Simulation summary

orthorhombic Ba-Au-Ga compound Ba<sub>3</sub>AuGa (Fmmm) was studied in r2SCAN meta-GGA, where its electrons per atom (filled shells, Ga 4p) equals 3.1 and its band centre from the Fermi level (filled shells, Ga 4p) equals -1.10 eV.

triclinic C<sub>11</sub>H<sub>11</sub>N<sub>3</sub>O<sub>4</sub> (P-1) was studied in r²SCAN with spin–orbit coupling, where its valence spin splitting equals 0.00 meV, its valence spin splitting coefficient α equals 0.00 eV Å, its conduction spin splitting equals 0.00 meV and its conduction spin splitting coefficient α equals 0.00 eV Å.

Within r2SCAN meta-GGA, tetragonal Mg-Ni-Pt compound Mg<sub>5</sub>NiPt<sub>4</sub> (P4/mmm) is found to have a mean Bader charge (Mg) of 1.61 e, a mean Bader charge (Ni) of -1.45 e and a mean Bader charge (Pt) of -1.65 e.

CuAlCr4S8 (F-43m) was studied in r2SCAN meta-GGA, where its field gradient Vzz (Cu) equals 0.048 ×10²¹ V/m², its field gradient's asymmetry (Cu) equals 0.00, its quadrupole coupling size (Cu) equals 0.256 MHz, its highest NQR line (Cu) equals 0.128 MHz, its field gradient Vzz (Al) equals 0.096 ×10²¹ V/m² and its field gradient's asymmetry (Al) equals 0.00.